Computed values

monoclinic W5Ta2 in #12 was studied in GGA-PBEsol, where its ΔEf equals -0.09 eV per atom.
Within r2SCAN+D4, cubic In2BaO4 in #227 (remark: doubtful: it includes the strain energy of another functional's geometry) is found to have a ΔEf of -2.18 eV per atom.
monoclinic Sc4GeAs2Se in #10 was studied in GGA-PBEsol, where its ΔEf equals -1.36 eV per atom.
tetragonal AlPd2Zr3 in #123 was studied in r²SCAN (remark: doubtful: it includes the strain energy of another functional's geometry), where its ΔEf equals -0.56 eV per atom.